MgBeSi2N4 (P21) / DFT (r2SCAN) / ρ_calc: 3.19 g/cc / energy above the lowest-energy combination of other phases: 50 meV per atom / cohesive energy (E_coh): 5.58 eV per atom
LaCsS2 (R-3m) / DFT (r2SCAN) / E_form: -2.2 eV per atom
cubic elpasolite YKCs2F6 / DFT (PBE) / calculated minimum vertical gap between the valence and conduction bands: 6.49 eV
HfSe3 (P2_1/m) / r2SCAN+D3 / mean atomic volume: 24 Å³/atom